DFT results

compound, symmetry, functional, result
Y2GaSi2, P4/mbm, DFT (r2SCAN), mean interband ε2 from 800 to 2500 nm 28
Al1 Er2, Pnma, DFT (r2SCAN), states at the Fermi level 0.71 per eV per atom
Ni3Cu4Zn, C2/m, DFT (r2SCAN), nearest neighbours (Cu–Cu) 2.47 Å; nearest neighbours (Ni–Ni) 2.47 Å; nearest neighbours (Ni–Zn) 2.49 Å
C20H26O16Zn2, P-1, r2SCAN+rVV10, mean electron effective mass 4.30 m_e
SrAu, P21/m, DFT (r2SCAN), mean Bader charge (Sr) 1.35 e; mean Bader charge (Au) -1.35 e
B2 Ga2 O7 Sr1, Cmcm, DFT (r2SCAN), quadrupole coupling size (Ga) 14.4 MHz; highest NQR line (Ga) 7.53 MHz; field gradient Vzz (B) 2.55 ×10²¹ V/m²; field gradient's asymmetry (B) 0.33; quadrupole coupling size (B) 2.51 MHz; highest NQR line (B) 1.28 MHz
TaFeP2, Pnma, DFT (r2SCAN), "sizes of spin moments (with spin-orbit coupling, Fe) 2.00 μB; net spin moment (with spin-orbit coupling) 1.89 μB per formula unit"
Au3 Rb3 Sb2, R-3m, r2SCAN+rVV10, hole mass (in the ab plane) 0.79 m_e; hole mass (along c) 0.34 m_e
Fe8 Ir1 Nb3, P3m1, DFT (r2SCAN), volume 13 Å³/atom
O24 P7 V4, P-1, r2SCAN+U, magnetisation 0.19 T
Pd2 Se6 Te1, P-31m, r2SCAN+rVV10, volume 21 Å³/atom
Ca2LaRh9, R-3m, DFT (r2SCAN), permittivity at 633 nm (ε1) -13; permittivity at 633 nm (ε2) 28